DFT results

According to r²SCAN+rVV10 shifted to the HSE06 gap, Fr2SeBr6 in Fm-3m has a direct-transition absorption onset at α = 10 × 10⁴ cm⁻¹ of 2.88 eV, a direct-transition absorption coefficient α(589 nm) of 0.00 per μm and a η_max of an ideal 0.5 μm thick solar cell (direct transitions only) of 6.1 %.
According to r2SCAN, LaMnFeC2 in I-4m2 has a reflectivity for light of wavelength 450 nm of 42 %, a reflectivity for light of wavelength 550 nm of 48 %, a reflectivity for light of wavelength 633 nm of 55 % and a reflectivity for light of wavelength 650 nm of 55 %.